DFT results

We ran RPBE//r2SCAN+rVV10 on (2×1) Ge(100) with H on every dimer atom, one each, plus 0.8 adsorbed HF per nm² (1.28 nm² surface cell) (remark: a rebuilt layer, which a real surface needn't reach; r2SCAN+rVV10 missed its lab check on level shifts) and found that its shift of the vacuum level from the unmodified surface, relative to the potential deep in the slab is 0.27 eV.
We ran HSE06 ΔSCF on r2SCAN geometries on Be on Ga's site in zinc-blende GaSb in F-43m (charge -1, atom: Ga with 4 Sb at 2.65 to 2.67 Å, 4.3 Å from the defect) (remark: such values missed their lab check, which had only other elements; one k-point can split like atoms by about 0.3 eV) and found that its Ga 2p binding energy shift with respect to the pristine bulk is -0.22 eV.